DFT results

[r2SCAN] CaMgTe2 (R-3m): formation energy from the elements = -1.44 eV/atom